First-principles data

baddeleyite-type HfO2, Co-for-Hf substitution (Co_Hf), charge 0, spin 5/2, about C1 symmetry, nucleus: O with 1 Co at 2.06 Å and 3 Hf at 2.12 to 2.22 Å, 2.06 Å from the atom with the most spin by r2SCAN on HSE06 geometries (remark: a lower, rearranged state exists) -> CQ(¹⁷O) -1.86 MHz, Voronoi spin population of the atom 0.098 electrons